Formula; Case; Method; Remark; Result
Al-As bond-breaking step in wet etching of AlAs (modeled by the Al(OH)2(H2O)-AsH2 cluster) by liquid water; hydrolytic cleavage in neat water with 3 additional explicit waters; ωB97M-V/SMD//B3LYP-D4; "this method missed its lab check; includes the metal's uptake of water; the metal may hold too few waters"; "ΔEel(separated reactants → reactant complex) -63.8 kJ/mol; electronic energy of the first transition state relative to the separated reactants (Al-As breaks) -26.1 kJ/mol; electronic energy of the intermediate relative to the separated reactants (with the bond broken and no new group other than water on the metal) -53.4 kJ/mol; electronic energy of the second transition state (hydrogen transfer) with respect to the isolated reactants -47.3 kJ/mol; E_elec(PC) rel. to isolated reactants -117.2 kJ/mol"
aq. HO2⁻ oxidation of SiH2(GeH3)-GeH3 (Si-Ge bond, cluster model for SiGe); stepwise oxidation mechanism, 2 additional explicit waters, etchant concentration 1 mol/L; ωB97M-V/SMD//B3LYP-D4; this method missed its lab check; "ΔEel(separated reactants → reactant complex) -23.4 kJ/mol; TS1 electronic energy relative to the free reactants (Si-O bond forms) -26.5 kJ/mol; relative electronic energy of the adduct intermediate (separated reactants set to zero) -43.3 kJ/mol; second-TS electronic energy referenced to the separated reactants, Ge-O forms, Si-Ge breaks, O-O breaks and H transfer -3.8 kJ/mol; E_elec(PC) rel. to isolated reactants -469.5 kJ/mol"